Simulation summary

crystal & symmetry & method & result \\
\hline
tetragonal Ba2MgS2I2 & I4/mmm & WC & hole effective mass m_h* harmonically averaged over directions 0.840 m₀ \\
monoclinic Cs2Tl3I2Br3 & C2/m & r2SCAN & hole effective mass m_h* harmonically averaged over directions 0.893 m₀; E_mix (ref. Cs2Tl3I5 and Cs2Tl3Br5, both C2/m) 7.985 meV/atom \\